hybrid DFT (HSE06) predicts that the (010) surface of Ba2SnGe in Amm2 (10.3 Å film) has a calculated band-gap energy of 0.00 eV.

hybrid DFT (HSE06) gives a (11-20) slab of BaSrPt2Ga2 in No. 164 (4.4 Å thick) a calculated band-gap energy of 0.00 eV.